DFT results

With TASK on r2SCAN geometries, we obtain for As-doped Si (Fd-3m, 3.9×10²⁰ cm⁻³, 0.781 at.% substitutional As) (neutral dopants in a periodic supercell, undoped r2SCAN lattice parameters, without SOC) (remark: not checked against measurements) a root-mean-square matrix element for electron scattering by dopants, multiplied by the cell volume, at wavevector transfer 0.58 Å⁻¹ and 0.04 eV from the band edge of 39 eV Å³.
Calculations on a Pca2_1 ZrO₂ (110) slab in vacuum (8 cation layers) (P ∥ c, 1 HCl(ads) per face, 37 Å² cell) with r2SCAN+rVV10 (remark: not checked against measurements; sensitive to the arrangement of H; the k-mesh can miss a band edge) yield a bulk-referenced electron affinity (average of the two surfaces) of 3.66 eV.
Calculations on a (001)-oriented anatase TiO₂/HfO₂ superlattice (3/1 cation-plane stacking, zero stress, P4̄21m, ideal anatase axes a ≤ b) with LDA (remark: not checked against measurements; functionals disagree on whether it's polar) yield an ionic contribution to the polarization based on formal charges of 0.0 μC cm⁻².
Calculations on a Zn atom (bonded to 4 O; 2.38 Å from the defect) at an O vacancy holding two H (charge +2; as one H on metal and a hydroxyl; the missing O was bonded to 2 Ga and 1 Zn; nearest metals Ga at 1.8 Å, Zn at 2.0 Å, Ga at 2.7 Å, Zn at 3.1 Å and Zn at 3.6 Å) in amorphous InGaZnO4 of low density (5.24 g/cm³) with r²SCAN (remark: not checked against measurements; a learned potential made the glass; without the cell's charged background, about 0.2 eV higher per unit of positive charge; with the core hole its sign may differ) yield an initial-state ΔBE(Zn 1s) vs. the Zn mean in the defect-free film of 0.31 eV and an initial-state chemical shift of the Zn 1s XPS binding energy from the same atom's defect-free value of 0.69 eV.